Simulation summary

1. Si dangling bond (Si₂Ge back-bonds) near the interface of HfO2/SiO2 with Si0.75Ge0.25(001) strained to the Si lattice, 0.4 Å into the Si0.75Ge0.25 from interface 1, the upper (001) face of Si0.75Ge0.25 against SiO2, total charge 0, reaction: Si• + H2O → Si-OH + H: LC-ωPBE (remark: one path at one site in one model; the released atom ends up bonded, not free; the start differs between HSE06 and r2SCAN; not checked against measurements) forward barrier 1.14 eV
2. amorphous In2O3, O atom (neighbours In at 2.11 Å (which has 5 O), In at 2.13 Å (6 O), In at 2.16 Å (6 O), In at 2.44 Å (5 O)), defect-free, quenched sample 4, 1 eV broadening, energy scale calibrated to ZnO's measured peak: r2SCAN with half a core hole (remark: such values missed their lab check; a learned potential made the glass) onset of the O K-edge absorption (where the cross-section reaches 0.25 Mb) 531.48 eV, centroid of the O K-edge absorption (over 528 to 548 eV) 538.45 eV, peak energy of the O K-edge absorption (1st of 2 peaks) 533.5 eV, peak energy of the O K-edge absorption (2nd of 2 peaks) 540.1 eV
3. bare W(110), ordered monolayer of the sulfonic acid C8H18O3S (R-SO3H → RSO3* + ½ H2, R = octyl), 4.72 molecules per nm², 1 per cell: rev-vdW-DF2 (remark: not checked against measurements) reaction energy per molecule (from the uncoated surface and the gas, negative if favourable) -3.10 eV, reaction energy per area (from the uncoated surface and the gas, negative if favourable) -14.6 eV/nm², work function of the uncoated surface 5.09 eV
4. bare Ru(0001), inhibitor layer of CF3C2H4SH (bound by CF3C2H4SH → C3H4SF3* + ½ H2), 1.57 nm² cell: optB88-vdW//r2SCAN+rVV10 (remark: r2SCAN+rVV10 missed its lab check on layers' densities and losses) reaction energy per added molecule (from 0 to 0.6 per nm²) -2.36 eV, reaction energy per added molecule (from 0.6 to 1.3 per nm²) -2.34 eV, reaction energy per added molecule (from 1.3 to 1.9 per nm²) -2.35 eV, reaction energy per added molecule (from 1.9 to 2.5 per nm²) -2.38 eV, reaction energy per added molecule (from 2.5 to 3.2 per nm²) -2.38 eV, reaction energy per added molecule (from 3.2 to 3.8 per nm²) -2.47 eV
5. formation of SiI* and an adsorbed iodine atom from SiI2* on silicon-terminated C49-type TiSi2(021) (Miller indices for a < c < b): harmonic transition-state theory on RPBE//rev-vdW-DF2 (remark: the saddle has no imaginary mode on a rigid slab) log10 of the backward rate constant in s⁻¹ (300 °C, per site at unit coverages) 3.8, log10 of the reaction probability per collision from the gas (300 °C) 0.0
6. GaN(0001)-(2×2)-Ga_ad, clean surface, reaction SiH4(g) → SiH3* + H* (dissociative adsorption; SiH3 goes to the Ga adatom and H to the Ga rest atom) at an adatom and the nearest rest atom (bare Ga and bare Ga), 1.05 nm² surface cell: rev-vdW-DF2//r2SCAN+rVV10 (remark: not checked against measurements; other bonds change too; the product isn't quite the equation's) reaction energy (from the separated reactants to the product) -1.18 eV
7. gas-phase ion-pair formation e⁻ + SnCl4(thf) → SnCl3(thf)⁺ + Cl⁻ + e⁻, thf: tetrahydrofuran: ωB97M-V//ωB97X-D3(BJ) (remark: not checked against measurements) thermochemical threshold energy at 0 K 6.61 eV
8. O at the asymmetric 52.2° grain boundary (3 -4 0)/(2 -11 10) (Σ75) in CsCl-type RuAl, lowest arrangement found, 3.0 solute atoms per nm²: RPBE (remark: not checked against measurements) segregation energy from its most stable site in bulk RuAl (negative if bound) (mean per solute atom) -1.64 eV